Simulation summary

Q: What does r²SCAN on r²SCAN+rVV10 geometries give for a surface Ir atom (bonded to 9 Ir, and to N of the adsorbate; 0.1 Å above the adsorbate-free surface's top heavy atom; one of 3 alike) beside the adsorbed product of the step NMe2* → NMe* + CH3* (earlier: NMe2 is adsorbed alone) on clean Ir(111) surface (coverage 0.98 per nm²) (remark: the product may have lower forms)?
A: The Bader charge of Ir (ground state) is 0.14 e and the Bader charge of Ir (with the core hole, counting its charge) is -0.01 e.